Computed values

tetragonal LaTiBN (space group P4/nmm), same cell size and shape as LaRuBN
functional: DFT (r2SCAN)
mean nearest-neighbor separation: 1.885 Å
average distance from the Ti site to its 4 nearest neighbors: 2.368 Å

rhombohedral BaWF6 (space group R-3m)
functional: DFT (r2SCAN)
mean nearest-neighbor separation: 2.055 Å
average distance from the W site to its 6 nearest neighbors: 1.952 Å

monoclinic Ga3Al2As3P2 (space group Cm), applied [001]–[010] shear of +1.5%
functional: hybrid DFT (HSE06)
mean nearest-neighbor separation: 2.394 Å
distance from gallium to the closest atom in its first coordination shell: 2.370 Å
longest center-to-vertex distance in the Ga coordination polyhedron: 2.461 Å

rhombohedral BaB2HfO6 (space group R-3), [11-20] axis strained by +2%, remaining dimensions unchanged
functional: hybrid DFT (HSE06)
mean nearest-neighbor separation: 1.586 Å
distance from boron to the closest atom in its first coordination shell: 1.370 Å
longest center-to-vertex distance in the B coordination polyhedron: 1.375 Å

hexagonal Ti6BAs2 (space group P-62m), same cell size and shape as Ti6BP2
functional: DFT (r2SCAN)
mean nearest-neighbor separation: 2.458 Å
average distance from the As site to its 9 nearest neighbors: 2.604 Å

Zr2AlC (space group P63/mmc), on the lattice of Ta2AlC
functional: DFT (r2SCAN)
mean nearest-neighbor separation: 2.349 Å
average distance from the Zr site to its 3 nearest neighbors: 2.190 Å

rhombohedral Hf2Ti2Ru (space group R-3m), same cell size and shape as Ti2Nb2Ru
functional: DFT (r2SCAN)
mean nearest-neighbor separation: 2.557 Å
average distance from the Hf site to its 14 nearest neighbors: 2.967 Å

zinc-blende HgSe (space group F-43m), -1.5% uniaxial strain along [111], other dimensions held
functional: DFT (r2SCAN)
mean nearest-neighbor separation: 2.664 Å
distance from mercury to the closest atom in its first coordination shell: 2.664 Å
longest center-to-vertex distance in the Hg coordination polyhedron: 2.665 Å